First-principles data

zirconium disulfide (ZrS2) [R-3m], 2D sheet, 2 layers by vdW-DF3-opt1 => CBM depth below vacuum 5.63 eV
CdHgSSe [Pmn21], (100)-oriented surface, 10.6 Å film by BEEF-vdW => CBM depth below vacuum 4.87 eV
Mg2Zn3S4Te [R3m], (11-20) surface, 5.9 Å film by r2SCAN meta-GGA => CBM depth below vacuum 3.13 eV
WMoTe4 [Cmm2], 2D sheet, 2 layers by MS1 => CBM depth below vacuum 3.79 eV
magnesium iodide (MgI2) [R-3m], 2D sheet, 2 layers by HISS => CBM depth below vacuum 2.43 eV
K2HOCl [P21/m], (100)-oriented surface, 12.1 Å film by WC => CBM depth below vacuum 0.40 eV
Rb2LiCrBr6 [P-3m1], (10-10)-oriented surface, 18.9 Å film by HISS => CBM depth below vacuum 3.35 eV
MgCd2O3 [Cc], (010)-oriented surface, 10.4 Å film by GGA-PBEsol => CBM depth below vacuum 4.64 eV
Pb4SSeTe2 [C2/m], (010)-oriented surface, 11.0 Å film by GGA-PBEsol => CBM depth below vacuum 4.33 eV
Cd3HgS4 [Pmn21], (010)-oriented surface, 14.3 Å film by HSE06 hybrid DFT => CBM depth below vacuum 4.46 eV
low-temperature orthorhombic NaCN [Pmmn], (001) surface, 9.7 Å film by DFT-LDA => CBM depth below vacuum 2.98 eV
Mo2S3Te [P2/m], sheet, 3 layers by HSE06+D3 (remark: doubtful) => CBM depth below vacuum 4.63 eV